{"compound": "Bi2CuPtO6", "space_group": "P2_1/c, no. 14", "method": "r2SCAN shifted to the HSE06 gap", "refractive index at long wavelengths": 2.67, "electronic permittivity": 7.11, "refractive index at 589 nm": 3.26, "birefringence at long wavelengths": 0.342, "birefringence at 589 nm": 0.747, "onset of direct absorption at 1 per μm [eV]": 2.05}
{"compound": "K3ErCl6", "space_group": "P2_1/c, no. 14", "method": "r2SCAN+rVV10 shifted to the HSE06 gap", "refractive index at long wavelengths": 1.64, "electronic permittivity": 2.70, "refractive index at 589 nm": 1.66, "birefringence at long wavelengths": 0.008, "birefringence at 589 nm": 0.008, "Abbe number": 45}
{"compound": "BiAlO3", "space_group": "C2/c, no. 15", "method": "r2SCAN shifted to the HSE06 gap", "refractive index at long wavelengths": 2.33, "electronic permittivity": 5.42, "refractive index at 589 nm": 2.41, "birefringence at long wavelengths": 0.036, "birefringence at 589 nm": 0.045, "Abbe number": 21}
{"compound": "Sr3Co2RhO9", "space_group": "C2, no. 5", "method": "r2SCAN+U shifted to the HSE06 gap", "refractive index at long wavelengths": 3.21, "electronic permittivity": 10.3, "refractive index at 589 nm": 2.97, "birefringence at long wavelengths": 0.148, "birefringence at 589 nm": 0.649, "onset of direct absorption at 1 per μm [eV]": 0.98}
{"compound": "LaCeSe2F2", "space_group": "P4mm, no. 99", "method": "r2SCAN shifted to the HSE06 gap", "refractive index at long wavelengths": 2.34, "electronic permittivity": 5.46, "refractive index at 589 nm": 2.48, "birefringence at long wavelengths": 0.172, "birefringence at 589 nm": 0.273, "onset of direct absorption at 1 per μm [eV]": 2.07}
{"compound": "MgAlNpO6", "space_group": "P-31c, no. 163", "method": "r2SCAN shifted to the HSE06 gap", "refractive index at long wavelengths": 2.18, "electronic permittivity": 4.74, "refractive index at 589 nm": 2.29, "birefringence at long wavelengths": 0.190, "birefringence at 589 nm": 0.199, "onset of direct absorption at 1 per μm [eV]": 2.82}
{"compound": "CuGa2Se3Cl", "space_group": "Cm, no. 8", "method": "r2SCAN+rVV10 shifted to the HSE06 gap", "refractive index at long wavelengths": 2.48, "electronic permittivity": 6.13, "refractive index at 589 nm": 2.73, "birefringence at long wavelengths": 0.082, "birefringence at 589 nm": 0.193, "onset of direct absorption at 1 per μm [eV]": 2.00}
{"compound": "Ca3SbBr3", "space_group": "Pm-3m, no. 221", "method": "r2SCAN+rVV10 shifted to the HSE06 gap", "refractive index at long wavelengths": 2.15, "electronic permittivity": 4.62, "refractive index at 589 nm": 2.35, "onset of direct absorption at 1 per μm [eV]": 2.46, "calculated onset above band gap [eV]": 0.00, "onset of direct absorption at 10 per μm [eV]": 2.86}
{"compound": "Hf3Ni3Sb4", "space_group": "I-43d, no. 220", "method": "r2SCAN shifted to the HSE06 gap", "refractive index at long wavelengths": 5.13, "electronic permittivity": 26.4, "refractive index at 589 nm": 5.40, "onset of direct absorption at 1 per μm [eV]": 1.03, "calculated onset above band gap [eV]": 0.25, "onset of direct absorption at 10 per μm [eV]": 1.26}
{"compound": "ThRuH6", "space_group": "R-3m, no. 166", "method": "r2SCAN shifted to the HSE06 gap", "refractive index at long wavelengths": 2.77, "electronic permittivity": 7.67, "refractive index at 589 nm": 2.94, "birefringence at long wavelengths": 0.049, "birefringence at 589 nm": 0.060, "Abbe number": 14}
{"compound": "Ca2NpTcN5", "space_group": "Cmc2_1, no. 36", "method": "r2SCAN shifted to the HSE06 gap", "refractive index at long wavelengths": 3.54, "electronic permittivity": 12.5, "refractive index at 589 nm": 2.88, "birefringence at long wavelengths": 0.945, "birefringence at 589 nm": 0.164, "onset of direct absorption at 1 per μm [eV]": 1.09}
{"compound": "SrHgGeSe4", "space_group": "Ama2, no. 40", "method": "r2SCAN+rVV10 shifted to the HSE06 gap", "refractive index at long wavelengths": 2.61, "electronic permittivity": 6.80, "refractive index at 589 nm": 2.88, "birefringence at long wavelengths": 0.297, "birefringence at 589 nm": 0.370, "onset of direct absorption at 1 per μm [eV]": 2.58}
{"compound": "ICl3", "space_group": "P-1, no. 2", "method": "r2SCAN+rVV10 shifted to the HSE06 gap", "refractive index at long wavelengths": 2.22, "electronic permittivity": 4.94, "refractive index at 589 nm": 2.37, "birefringence at long wavelengths": 0.841, "birefringence at 589 nm": 1.012, "onset of direct absorption at 1 per μm [eV]": 3.18}
{"compound": "TlAg2ReBr8", "space_group": "P2/m", "method": "r2SCAN+rVV10 shifted to the HSE06 gap", "refractive index at long wavelengths": 3.32, "electronic permittivity": 11.0, "refractive index at 589 nm": 1.83, "birefringence at long wavelengths": 1.401, "birefringence at 589 nm": 1.259, "onset of direct absorption at 1 per μm [eV]": 0.60}
{"compound": "NaTl2YCl6", "space_group": "R-3, no. 148", "method": "r2SCAN+rVV10 shifted to the HSE06 gap", "refractive index at long wavelengths": 1.86, "electronic permittivity": 3.44, "refractive index at 589 nm": 1.90, "birefringence at long wavelengths": 0.028, "birefringence at 589 nm": 0.030, "Abbe number": 29}
{"compound": "C8H6O4", "space_group": "P2_1/c, no. 14", "method": "r2SCAN+rVV10 shifted to the HSE06 gap", "refractive index at long wavelengths": 1.76, "electronic permittivity": 3.10, "refractive index at 589 nm": 1.81, "birefringence at long wavelengths": 0.093, "birefringence at 589 nm": 0.089, "Abbe number": 18}
{"compound": "C18H48Si4Sn", "space_group": "R3", "method": "r2SCAN+rVV10 shifted to the HSE06 gap", "refractive index at long wavelengths": 1.68, "electronic permittivity": 2.82, "refractive index at 589 nm": 1.71, "birefringence at long wavelengths": 0.003, "birefringence at 589 nm": 0.004, "Abbe number": 32}
{"compound": "C8H20NiO4P2S4", "space_group": "P2_1/c, no. 14", "method": "r2SCAN+rVV10 shifted to the HSE06 gap", "refractive index at long wavelengths": 1.71, "electronic permittivity": 2.92, "refractive index at 589 nm": 1.74, "birefringence at long wavelengths": 0.138, "birefringence at 589 nm": 0.155, "Abbe number": 36}
{"compound": "Ba2As2O5", "space_group": "P2_1/c, no. 14", "method": "r2SCAN shifted to the HSE06 gap", "refractive index at long wavelengths": 1.94, "electronic permittivity": 3.75, "refractive index at 589 nm": 1.98, "birefringence at long wavelengths": 0.126, "birefringence at 589 nm": 0.145, "Abbe number": 27}
{"compound": "Cs2Pa3PuO12", "space_group": "R-3m, no. 166", "method": "r2SCAN shifted to the HSE06 gap", "refractive index at long wavelengths": 2.02, "electronic permittivity": 4.07, "refractive index at 589 nm": 2.12, "birefringence at long wavelengths": 0.012, "birefringence at 589 nm": 0.040, "Abbe number": 10}
{"compound": "CsLi2OsCl8", "space_group": "P-1, no. 2", "method": "r2SCAN+rVV10 shifted to the HSE06 gap", "refractive index at long wavelengths": 2.08, "electronic permittivity": 4.33, "refractive index at 589 nm": 2.14, "birefringence at long wavelengths": 0.092, "birefringence at 589 nm": 0.852, "onset of direct absorption at 1 per μm [eV]": 1.67}
{"compound": "Sr2Ag2TeSF2", "space_group": "P4mm, no. 99", "method": "r2SCAN shifted to the HSE06 gap", "refractive index at long wavelengths": 2.34, "electronic permittivity": 5.48, "refractive index at 589 nm": 2.54, "birefringence at long wavelengths": 0.001, "birefringence at 589 nm": 0.066, "onset of direct absorption at 1 per μm [eV]": 1.95}
{"compound": "zinc-blende AlN", "method": "r2SCAN shifted to the HSE06 gap", "refractive index at long wavelengths": 2.01, "electronic permittivity": 4.03, "refractive index at 589 nm": 2.04, "Abbe number": 42, "onset of direct absorption at 1 per μm [eV]": 5.56, "calculated onset above band gap [eV]": 1.01, "measured": "electronic permittivity 4.2 (zinc blende); AlN (P63mc): refractive index 2.15 (at 413.3 nm)"}
{"compound": "Rb2NaCuCl6", "space_group": "Fm-3m, no. 225", "method": "r2SCAN+rVV10 shifted to the HSE06 gap", "refractive index at long wavelengths": 2.06, "electronic permittivity": 4.26, "refractive index at 589 nm": 3.17, "onset of direct absorption at 1 per μm [eV]": 1.60, "calculated onset above band gap [eV]": 0.18, "onset of direct absorption at 10 per μm [eV]": 1.91}